Compound, Space group, System, Method, Remark, Directionally averaged hole effective mass (harmonic mean) [m0]
phosgenite-type Pb2CO3Br2, -, at p = 5 GPa, r2SCAN, -, 0.718
BAlN2, "P3m1, No. 156", -, PBE, -, 0.815
NaYGe2O6, "P4/mmm, No. 123", at p = 16 GPa, PBEsol, doubtful, 1.840
InBAl2N4, Pm, -, PBE, -, 0.660